Calculated properties

| formula | symmetry | system | theory | remark | result |
|---|---|---|---|---|---|
| cleavage of SiH$_{3}$N(CH$_{3}$)$_{2}$* into SiH$_{2}$N(CH$_{3}$)$_{2}$* and H* on NiSi(111) with Ni/Si termination and 1.9 preadsorbed EtCp per nm² | - | surface cell area 1.54 nm² | rev-vdW-DF2 | this method missed its lab check on clean surfaces' barriers; the saddle has no imaginary mode on a rigid slab; the saddle is mainly another motion than the bond's breaking | activation energy from the adsorbed reactant 0.11 eV |
| amorphous indium gallium oxide with an atomic In:Ga ratio of 1:2 | - | In atom (neighbours O at 2.06, 2.09, 2.09, 2.18, 2.40 and 2.53 Å; nearest metal Ga at 2.95 Å; 2.69 Å from the defect) at interstitial H (charge +1; as a hydroxyl; nearest metals Ga at 2.5 Å, In at 2.6 Å, Ga at 2.6 Å, In at 2.7 Å and In at 2.9 Å) | HSE06 on r²SCAN geometries | such values missed their lab check, which had only other elements; a learned potential made the glass | ¹¹⁵In quadrupolar coupling constant C_Q 445 MHz; EFG asymmetry parameter η 0.28 |
| alpha-Al$_{2}$O$_{3}$ | - | Mn interstitial, at the lowest point of the migration energy curve | PBEsol | a rival form or path lies close; not checked against measurements | relaxation volume (charge state +1, electron reservoir at the VBM) 9.2 Å^3; relaxation volume ΔV$_{rel}$ of the +1 charge state, Fermi energy at the conduction band edge 17.4 Å^3 |
| sinoite (Si$_{2}$N$_{2}$O) | - | Ni atom occupying a Si lattice site, M$_{tot}$ = 4 μ_B at q = 0, M$_{tot}$ = 3 μ_B at q = -1 | HISS | the spin is unsure; from an extrapolated curve; such barriers missed their lab check, and real ones can be far lower | classical thermal barrier for hole capture from the 1D configuration-coordinate model, starting charge state -1 0.12 eV |
| zinc-blende BAs | - | P interstitial, +1 charge state, excluding phonon scattering by free carriers | r²SCAN + T-matrix and Boltzmann transport | this method missed its lab check on dopants that give free carriers; rough, as it's largely extrapolated to long waves | κ$_{L}$ at 300 K with 1 × 10²¹ defects/cm³ 18.8 W/mK |
| H_i in the interfacial region of GeO$_{2}$ on Ge(110) | - | z = 5.6 Å into a-GeO$_{2}$ (z = 0 at interface 2), nearest bonded atoms 1 O at q = +1 and 1 O at q = -1 | HISS | one site in one model; a metastable level in HSE06; its rebonding leaves an atom further out short of a bond; the H stays a proton, with its electrons on the stack's own atoms; the same calculation in HSE06 missed its lab check | thermodynamic charge-state transition energy (0/-1) from the top of the germanium valence band 0.61 eV |
| amorphous In-Ga-Zn-O (In:Ga:Zn = 1:3:2) | - | O vacancy with one H 3.9 Å away (charge 0; as H on metal; the missing O was bonded to 2 Ga and 1 Zn; the metals nearest to the vacant site are Zn at 1.4 Å, Ga at 1.9 Å, Ga at 2.3 Å, Zn at 3.1 Å and Zn at 3.7 Å) | HSE06 | not checked against measurements; a learned potential made the glass | energy with respect to the mean of the two adjacent charge states (positive means this state is never stable) 1.20 eV |
| Al(C$_{2}$H$_{5}$)Cl(ads) on NiAl(100) with Al termination | - | - | optB88-vdW//rev-vdW-DF2 | the same calculation in rev-vdW-DF2 missed its lab check | reaction energy to form it from solid aluminum and gaseous CH$_{4}$, HCl and H$_{2}$ -1.54 eV |
| 3C-SiC | - | B atom occupying a C lattice site next to a N atom occupying a C lattice site, 3C polytype, charge +1, spin 1/2, about Cs symmetry, nucleus: N with 4 Si at 1.88 to 1.92 Å, part of the defect, 3.11 Å from the atom with the most spin | DD-PBE0 on HSE06 geometries | - | ¹⁴N Fermi contact hyperfine constant -0.51 MHz; ¹⁴N dipolar HFCC A$_{dip}$ (A∥ = A$_{iso}$ + 2A_dip) 0.05 MHz; C$_{Q}$(¹⁴N) -0.35 MHz; atomic spin population (Voronoi partitioning) -0.001 electrons |
| amorphous In-Ga-Zn oxide (In:Ga:Zn = 1:1:2) | - | O atom (of those within 4 Å) whose 1s level changes most at an O vacancy (charge +2) | r²SCAN ΔSCF | not checked against measurements; a learned potential made the glass; without the cell's charged background, about 0.2 eV higher per unit of positive charge; some sites aren't minima in HSE06; most sites include a lasting rearrangement of the glass | O 1s BE shift vs. the defect-free film's O mean (average of the 3 sites with 1 In, 1 Ga, and 1 Zn nearest neighbors) 0.54 eV |
| SiO$_{2}$ on Si$_{0.5}$Ge$_{0.5}$(001) coherently strained to Si | - | Si dangling bond (backed by two Si and one Ge, a centre of the Pb family) near the interface, 0.9 Å into the Si0.5Ge0.5 from interface 1, total charge -1, reaction: Si-H + H in a bond of the channel → bare Si + H2 | HISS | one path at one site in one model; the bonds that change differ from those named; the same calculation in HSE06 missed its lab check | energy of the initial state relative to the neutral dangling bond alone, H2 in the gas and an electron at the conduction edge of Si0.5Ge0.5 -0.37 eV; energy of the transition state relative to the neutral dangling bond alone, H2 in the gas and an electron at the conduction edge of Si0.5Ge0.5 0.74 eV |
| rhombohedral ordered PbZr$_{0.5}$Ti$_{0.5}$O$_{3}$ | #160 | Li atom occupying a Zr lattice site | r²SCAN with HSE06 band edges | a further charge may be stable | q$_{max}$ (stable charge states) 0.00 e; lower end of the stable charge-state range -3 e |
| gaseous Si(NCO)4 | - | name: tetrakis(isocyanato)silane | binary-encounter-Bethe (BEB) theory on G0W0 levels//ωB97X-D3(BJ) | not checked against measurements | electron-impact TICS at 100 eV 19.7 Å²; electron-impact TICS at 200 eV 16.8 Å²; electron-impact TICS at 500 eV 10.5 Å²; electron-impact TICS at 1000 eV 6.49 Å² |
| monoclinic (P21/c) ZrO2 with Al on 12.5% of the cation sites and compensating vacancies on 3.12% of the O sites | - | clamped to the polar phase's (001) plane at 0% biaxial strain, in its own lowest orientation, one quasi-random Zr28Al4O62 cell | r²SCAN+rVV10 | - | effective CN of Al 5.4; mean bond distance of Al to its bonded neighbours 1.920 Å; effective CN of Zr 6.4; mean bond distance of Zr to its bonded neighbours 2.128 Å; effective CN of O 3.2; mean bond distance of O to its bonded neighbours 2.095 Å |
| splitting of an acac ligand from adsorbed Ru(acac)3, giving adsorbed Ru(acac)2 and co-adsorbed acac, on the ruthenium (10$\bar{1}$5) surface precovered with 5.9 CO per square nanometre | - | 1.69 nm² cell, acac: acetylacetonate | rev-vdW-DF2 | this method missed its lab check on clean surfaces' barriers; any barrier to entering the layer is left out | E$_{a}$,app (from the gas-phase reactant) -3.88 eV |
| monoclinic InGaZnO$_{4}$ | #10 | Li atom occupying a Zn lattice site next to a N atom occupying an O lattice site, cation-ordered model, O sublattice site surrounded by 2 Ga + 2 Zn at 1.99 Å on average, spin moment 1 μB at charge +3 and 2 μB at charge +2, higher-energy local minimum at charge +2 | r²SCAN | one charge is never the lowest (negative U); such energies were too low in their lab check | vertical optical ionization energy, electron to the conduction band, initial charge state +2 1.65 eV; vertical luminescence energy for valence-band hole capture, initial defect charge +2 0.14 eV |